## an N dangling bond (backed by two Si) with Se in place of the N near the interface of Si3N4 on the polar faces of GaN, 5.4 Å into the amorphous Si3N4 from interface 1, the Ga face, (0001), of GaN against Si3N4
DFT-r2SCAN results
remark: one site in one model; shallow levels aren't counted; the defect moves or rebonds away from this site
preferred charge state in the p-type limit (Fermi level at the GaN VBM): 2 e
q(EF = E_CBM), GaN: 0.00 e

## Al2SiO5/GaN(0001) interface with a nearby oxygen vacancy, 4.0 Angstrom into the amorphous Al2SiO5 layer from interface 1, the Ga-face (0001) GaN/Al2SiO5 interface, site bonded to 2 Al, 1 Si
DFT-HSE06 results
remark: one site in one model; shallow levels aren't counted; a nearby site is lower; a lower state of another sort isn't counted; includes a wider rearrangement of the stack; a lower structure may be missing
preferred charge state in the p-type limit (Fermi level at the GaN VBM): 2 e
q(EF = E_CBM), GaN: 0.00 e

## a Ga vacancy near the interface of pseudomorphic Al0.25Ga0.75N on GaN(0001), 4.2 Å into the GaN from interface 2, the N face, (000-1), of GaN against Al0.25Ga0.75N, at a site bonded to 4 N
TASK results
remark: one site in one model; shallow levels aren't counted; the defect moves or rebonds away from this site; includes a wider rearrangement of the stack
preferred charge state in the p-type limit (Fermi level at the GaN VBM): 3 e
q(EF = E_CBM), GaN: -3 e

## N vacancy plus H close to the interface between Al2O3 and the (0001) face of GaN, 4.1 Å deep in GaN, interface 1, Ga-face (0001) GaN/Al2O3
DFT-r2SCAN results
remark: one site in one model; shallow levels aren't counted; the passivant doesn't stay bonded at the defect
preferred charge state in the p-type limit (Fermi level at the GaN VBM): 2 e
q(EF = E_CBM), GaN: 0.00 e

## Ga on Si's site near the interface of SiO2 on the polar faces of GaN, 2.0 Å into the amorphous SiO2 from interface 2, the N face, (000-1), of GaN against SiO2, at a site bonded to 1 N + 3 O
HISS results
remark: one site in one model; shallow levels aren't counted
preferred charge state in the p-type limit (Fermi level at the GaN VBM): 1 e
q(EF = E_CBM), GaN: -1 e